Computed values

| Compound | System | Theory | Remark | Transition-state energy relative to the isolated neutral site and gas-phase HF [eV] |
|---|---|---|---|---|
| regular Ga–O bond, near-interface, Al2O3 on GaN(0001) | 0.1 Å into the amorphous Al2O3 from interface 1, the Ga face, (0001), of GaN against Al2O3, total charge 0, reaction: among the atoms of Ga-O + HF, a step that breaks Ga-O, Al-F, O-H and Al-F and forms Ga-F, O-H, O-Al and O-Al | HISS | one path at one site in one model; a more direct path may be much lower; not checked against measurements | 1.14 |